Calculated properties

Q: What does r2SCAN+rVV10 give for Fe substituting for Ni in HfNiSi2 in P4/nmm (1 in 8)?
A: The substitution energy is 0.64 eV.

Q: What does GGA-PBEsol give for In_Ga⁰ in Ga1 In6 in C2/m (28-atom supercell)?
A: The mean outward shift of the defect site's first shell of neighbours is 0.050 Å and the largest shift of a host atom is 0.089 Å.

Task: estimate the HSE06 result for a (110)-oriented Ag1 Ru1 Sc1 Y1 surface in P4mm (film thickness 7.0 Å).
Answer: calculated band gap 0.00 eV

Q: What does GAM give for V_La⁰ in double perovskite LiLa₂SbO₆ (40-atom supercell)?
A: The net spin moment of the cell is 3 μB and the largest spin moment on one atom is 0.544 μB.